Compound & Space group & Theory & Electron effective mass m* [m0] \\
\hline
C$_{11}$H$_9$N$_5$S & P-1 & r2SCAN+rVV10 & 6.70 \\
CdAu2Br4 & I-42m & r2SCAN+rVV10 & 0.22 \\